Q: What does PET-OMat-S (machine-learned potential) give for Ru$_2$AgCu$_5$ (space group P3m1, No. 156)?
A: The c$_{44}$ is 43.54 GPa, the Poisson's ratio (Voigt–Reuss–Hill average) is 0.344, the longitudinal acoustic velocity (polycrystalline average) is 4.932 km s⁻¹, the polycrystalline shear wave velocity is 2.403 km s⁻¹ and the Debye temperature derived from elastic moduli is 339.9 K.